DFT results

A Ga atom (in C2H6GaO; bonded to C and O, and to 2 O of the surface) of the adsorbed product of the step O-GaEt2* + H2O → O-GaEt(OH)* + C2H6 (earlier: GaEt3 binds at O-H and loses Et as C2H6) on a-InGaZnO$_{4}$ (6.9 OH/nm²) (coverage = 0.86/nm2) was studied in HSE06 ΔSCF on r2SCAN+rVV10 geometries (remark: its lab check passed, but had no case like this; one small patch, and a learned potential made the glass; the surface is metastable, as it has a lower form; its calibration, in a metal, may not carry over; the product may have lower forms), where its gallium 2p3/2 ionisation energy referred to the adsorbate-free surface's vacuum level after calibration against a single measured line equals 1122.43 eV.